Computed values

compound  case  functional  length of the breaking Co-C bond in the transition state [Å]  modulus of the imaginary harmonic frequency of the transition structure on a rigid slab [cm^-1]  net Bader charge of the adsorbate at the transition state [e]  zero-point energy contribution to the forward activation barrier [eV]
fragmentation of surface-bound Co(CO)3(NO) into surface-bound Co(CO)2(NO) and CO on CoSi(100) with Co/Si termination and a pre-existing Si adlayer of 13.7 atoms nm⁻²  simulation cell of 1.17 nm² in the surface plane  rev-vdW-DF2  2.51  147  -1.89  -0.05